Computed values

Within PBEsol, magnesium cadmium telluride (MgCd3Te4) (space group Cm) is found to have a mean nearest-neighbour (NN) distance of cadmium for a coordination number of 4 of 2.812 angstrom and a mean nearest-neighbour (NN) distance of magnesium for a coordination number of 4 of 2.789 angstrom. cadmium mercury sulfide (CdHgS2) (space group Cm) was studied in PBEsol, where its mean nearest-neighbour (NN) distance of cadmium for a coordination number of 4 equals 2.529 angstrom and its mean nearest-neighbour (NN) distance of mercury for a coordination number of 4 equals 2.547 angstrom. cadmium mercury sulfide (Cd3HgS4) (space group Cm) was studied in PBEsol, where its mean nearest-neighbour (NN) distance of cadmium for a coordination number of 4 equals 2.528 angstrom and its mean nearest-neighbour (NN) distance of mercury for a coordination number of 4 equals 2.546 angstrom.